Simulation summary

Within r²SCAN+rVV10, TeO3(0001) (R-3c)/MoSe2(0001) (P63/mmc) is found to have an interfacial work of separation of 0.770 J m-2, a closest atomic contact across the interface of 1.67 angstrom and a potential step due to the interface dipole of 3.04 eV.